With DFT (r2SCAN), we obtain for CrB3 (R-3m, no. 166) a lowest zone-center optical phonon frequency (negative if imaginary) of 292.4 cm⁻¹.

With DFT-PBEsol, we obtain for Ta2ZrHfSi2 (I4mm, no. 107) a lowest zone-center optical phonon frequency (negative if imaginary) of 109.2 cm⁻¹.

Calculations on MnOsAl (P4/nmm) (+2% uniaxial strain along [100]) with DFT (r2SCAN) yield a lowest zone-center optical phonon frequency (negative if imaginary) of 130.2 cm⁻¹.

With DFT-PBEsol, we obtain for InPd6V (P4/mmm, no. 123) a lowest zone-center optical phonon frequency (negative if imaginary) of 93.41 cm⁻¹.

Calculations on ZnCuPtHf (F-43m, no. 216) with hybrid DFT (HSE06) yield a lowest zone-center optical phonon frequency (negative if imaginary) of 91.78 cm⁻¹.

Calculations on AgMgCsTe2 (I-4m2, no. 119) with DFT-PBEsol yield a lowest zone-center optical phonon frequency (negative if imaginary) of 44.70 cm⁻¹, an average high-frequency dielectric constant of 6.396 and a zero-frequency electronic refractive index (directional average) of 2.529.

Calculations on ZnCdMg2O4 (P-4m2, no. 115) (+1% [001] uniaxial strain, lateral dimensions fixed) with DFT-PBEsol yield a lowest zone-center optical phonon frequency (negative if imaginary) of 76.48 cm⁻¹.

With DFT (r2SCAN), we obtain for GaCd2Ag (R3m, no. 160) (lattice fixed to that of AgZn2Ga) a lowest zone-center optical phonon frequency (negative if imaginary) of 76.95 cm⁻¹.

With DFT (r2SCAN), we obtain for GaMn2Cr (Fm-3m, no. 225) (+2.4% (001) biaxial strain) (remark: doubtful: the run may have ended in a false, metastable or unconverged electronic or spin state) a lowest zone-center optical phonon frequency (negative if imaginary) of 157.7 cm⁻¹.

With MACE-MPA-0 (machine-learned potential), we obtain for B20 CoSi (P2_13, no. 198) a lowest zone-center optical phonon frequency (negative if imaginary) of 175.8 cm⁻¹.

With SevenNet-l3i5 (machine-learned potential), we obtain for Fe2Si (P-3m1) (+1% biaxial strain in the (0001) plane) a lowest zone-center optical phonon frequency (negative if imaginary) of 145.1 cm⁻¹.

With DFT (r2SCAN), we obtain for Ta2Ca2O7 (C2/m, no. 12) a lowest zone-center optical phonon frequency (negative if imaginary) of 69.53 cm⁻¹, an average high-frequency dielectric constant of 3.204 and a zero-frequency electronic refractive index (directional average) of 1.790.

With DFT (LDA), we obtain for RhY (P6_3/mmc, no. 194) a lowest zone-center optical phonon frequency (negative if imaginary) of 122.5 cm⁻¹.

With DFT (r2SCAN), we obtain for SnGe3 (R-3m, no. 166) (+3% [11-20] uniaxial strain, lateral dimensions fixed) a lowest zone-center optical phonon frequency (negative if imaginary) of 40.58 cm⁻¹.

With DFT-PBEsol, we obtain for In3SbP2As2 (Amm2, no. 38) a lowest zone-center optical phonon frequency (negative if imaginary) of 27.65 cm⁻¹.

With DFT-PBEsol, we obtain for HfNi5 (Cmmm) a lowest zone-center optical phonon frequency (negative if imaginary) of 129.7 cm⁻¹.

With HSE06+D3, we obtain for SBr (Aea2, no. 41) (under an applied pressure of 2 GPa) a lowest zone-center optical phonon frequency (negative if imaginary) of 31.13 cm⁻¹.

With PET-OMat-S (machine-learned potential), we obtain for IrRuMgGe (F-43m, no. 216) a lowest zone-center optical phonon frequency (negative if imaginary) of 145.4 cm⁻¹.

Calculations on Ru3WO8 (Immm, no. 71) with DFT-PBEsol yield a lowest zone-center optical phonon frequency (negative if imaginary) of -222.6 cm⁻¹.

With DFT (r2SCAN), we obtain for GaIn2Sc2N5 (R-3m, no. 166) a lowest zone-center optical phonon frequency (negative if imaginary) of 77.32 cm⁻¹.

Calculations on CuCd2Ti6 (Fmmm, no. 69) with PET-MAD-S 1.6 (machine-learned potential) yield a lowest zone-center optical phonon frequency (negative if imaginary) of 76.58 cm⁻¹.

Calculations on AuK4RbSb2 (R-3m, no. 166) with SevenNet-0+D3(BJ) (machine-learned potential) yield a lowest zone-center optical phonon frequency (negative if imaginary) of 36.51 cm⁻¹.

With hybrid DFT (HSE06), we obtain for Zr4CN (Cmmm) (+1% biaxial strain in the (010) plane) a lowest zone-center optical phonon frequency (negative if imaginary) of 77.87 cm⁻¹.

Calculations on TiTe2 (P6_3mc, no. 186) ((0001) biaxial strain, ε_∥ = +4.5%, ε_⊥ = 0) with r2SCAN+D3(BJ) yield a lowest zone-center optical phonon frequency (negative if imaginary) of 16.12 cm⁻¹.